Calculated properties

Task: estimate the r²SCAN result for Li$_{2}$RaZnAs$_{2}$ [P3m1, #156].
Answer: ρ$_{calc}$ 5.72 g cm⁻³, ΔE vs. competing phases -9 meV atom⁻¹ and cohesive energy 2.85 eV per atom